Computed values

| Crystal | Case | Theory | Remark | Result |
|---|---|---|---|---|
| VO(OiPr)3 adsorbed on α-cristobalite SiO2(101) with 4.9 single silanols per nm² | associative (non-dissociative) adsorption at 0.61 nm⁻² | r2SCAN+rVV10 | - | shortest hydrogen bond donated by surface O-H groups, H···O distance 1.77 Å; largest change in C-O bond length on adsorption 0.023 Å; largest change in V-O bond length on adsorption 0.014 Å |
| SiH3(NiPr2) adsorbed on hydroxylated anatase TiO2(001), with 4.7 terminal OH per nm² | coverage 0.78 per nm², intact | r2SCAN+rVV10 | the real surface's reconstruction is left out | shortest hydrogen bond donated by surface O-H groups, H···N distance 1.55 Å; largest change in Si-N bond length on adsorption 0.054 Å; largest change in C-N bond length on adsorption 0.030 Å |
| SiMe2(NMe2)2 adsorbed on hydroxylated α-Al2O3(0001), with 15.3 bridging OH per nm² | coverage 0.73 per nm², intact | r2SCAN+rVV10 | - | shortest hydrogen bond donated by surface O-H groups, H···N distance 2.02 Å; largest change in Si-N bond length on adsorption 0.027 Å; largest change in C-N bond length on adsorption 0.015 Å; largest change in C-H bond length on adsorption 0.013 Å |
| Si(100)-(2×1) with one OH and one H on each dimer (OH all on the same side of the row) and adsorbed SiH₃Cl | associative (non-dissociative) adsorption at 0.85 nm⁻² | r2SCAN+rVV10 | - | shortest hydrogen bond donated by surface O-H groups, H···Cl distance 2.31 Å; largest change in Si-Cl bond length on adsorption 0.026 Å; largest change in Si-H bond length on adsorption -0.004 Å |